{"formula": "WMo₃", "sg": "R3̄m, rhombohedral", "case": "neutral Mo vacancy, 32-atom cell", "xc": "DFT-PBEsol", "mean outward shift of the defect site's first shell of neighbours [Å]": -0.015, "largest shift of a host atom [Å]": 0.030}
{"formula": "In₅NP₃As", "sg": "Imm2, orthorhombic", "xc": "PET-OMat-S (machine-learned potential)", "bulk modulus [GPa]": 63}
{"formula": "(112̄0) CuCrS₂ surface", "sg": "R3m, rhombohedral", "case": "3.5 Å film", "xc": "DFT (LDA)", "remark": "doubtful: it includes the strain energy of another functional's geometry", "surface energy [J/m2]": 0.68}
{"formula": "Mg₂Cd₂HgTe₅", "sg": "R3m, rhombohedral", "case": "Sb substitutional on Cd (site 1 of 2), 16.7% Sb", "xc": "vdW-DF-cx", "remark": "doubtful: the moment doesn't fit the electron count, so bands are partly filled on this k-mesh", "net spin moment of the cell [μB]": 0.555, "largest spin moment on one atom [μB]": 0.272}
{"formula": "Al₂PBr", "case": "2D sheet", "xc": "HSEsol", "calculated band gap [eV]": 1.01}
{"formula": "Ti₄TeS₃", "sg": "P6̄m2, hexagonal", "case": "neutral C interstitial, 32-atom cell", "xc": "DFT-PBE", "density of states within about 0.4 eV of the Fermi level [states/eV per atom]": 0.752}
{"formula": "(112̄0) TaWMoP₃ surface", "sg": "P3m1, trigonal", "case": "4.8 Å film", "xc": "DFT (r2SCAN)", "remark": "doubtful: it includes the strain energy of another functional's geometry", "surface energy [J/m2]": 2.30}
{"formula": "Sr₅CaSnGeO₂", "sg": "Amm2, orthorhombic", "xc": "SevenNet-0 (machine-learned potential)", "volume [Å³/atom]": 26.3}
{"formula": "Co₂Ni₂Cu", "sg": "Immm, orthorhombic", "xc": "EAM (force field)", "bulk modulus [GPa]": 167}
{"formula": "(112̄0) MgZnSe₂ surface", "sg": "R3m, rhombohedral", "case": "6.1 Å film", "xc": "DFT (LDA)", "mean distance to the nearest neighbour [Å]": 2.401, "distance between the film's outermost nuclei [Å]": 4.432, "shortest distance between two atoms [Å]": 2.339}
{"formula": "(112̄0) CoAg surface", "sg": "P6̄m2, hexagonal", "case": "8.0 Å film", "xc": "DFT (r2SCAN)", "density of states within about 0.2 eV of the Fermi level [states/eV per atom]": 0.675, "spin polarisation near the Fermi level [%]": -46.75, "largest spin moment on one atom [μB]": 1.998}
{"formula": "PtNi3Al4", "sg": "P4/mmm", "case": "(110) surface, 6.1 Å film", "xc": "DFT (LDA)", "density of states within about 0.2 eV of the Fermi level [states/eV per atom]": 0.466}
{"formula": "(010) PdCuSn₂ surface", "sg": "Pnnm, orthorhombic", "case": "10.6 Å film", "xc": "DFT-PBEsol", "surface energy [J/m2]": 1.07}
{"formula": "(112̄0) InGa₂AlSb₄ surface", "sg": "P3m1, trigonal", "case": "6.6 Å film", "xc": "DFT (LDA)", "ionization energy [eV]": 5.08}
{"formula": "NbMoN2", "sg": "P3m1", "case": "Zr substituting for Nb (site 2 of 2), 1 in 8", "xc": "PET-MAD-S 1.6 (machine-learned potential)", "substitution energy [eV]": -0.98}
{"formula": "Sb₂S₃", "case": "I substitutional on S (6-fold site) in a sheet, under -0.5% of biaxial strain in its plane, 3.7% I", "xc": "DFT-PBEsol", "remark": "doubtful", "net spin moment of the cell [μB]": 0.442, "largest spin moment on one atom [μB]": 0.011}